With r²SCAN, we obtain for the (10-14) facet of Nb-Cu compound Nb₆Cu₇ (R-3m, no. 166) a work function of 4.02 eV.
Calculations on the (001) facet of tricobalt phosphide (I-4, no. 82) with r²SCAN yield a work function of 4.71 eV.